{"compound": "bare Ir(111)", "system": "surface Ir atom (bonded to 9 Ir, and to N of the adsorbate; 0.2 Å above the adsorbate-free surface's top heavy atom; one of 3 alike) beside intact adsorbed HfCp(NMe2)3, coverage 0.98 per nm²", "method": "PBEsol ΔSCF on r2SCAN+rVV10 geometries", "remark": "its lab check passed, but had no case like this", "BE(Ir 4f7/2) relative to the Fermi edge with single-line experimental calibration [eV]": 60.63, "Ir 4f7/2 relative binding energy (substrate line set to zero) [eV]": -0.18}
{"compound": "amorphous In-Ga-Zn oxide (In:Ga:Zn = 3:1:2)", "system": "In atom (bonded to 5 O; 2.87 Å from the defect) at an O vacancy holding one H (charge +1; as H on metal; the missing O was bonded to 2 In and 2 Zn; nearest metals Zn at 1.8 Å, In at 2.1 Å, In at 2.5 Å, Zn at 2.6 Å and In at 3.1 Å)", "method": "r2SCAN", "remark": "such values missed their lab check, which had only other elements; a learned potential made the glass", "¹¹⁵In quadrupolar coupling constant C_Q [MHz]": -319, "electric field gradient asymmetry parameter": 0.26}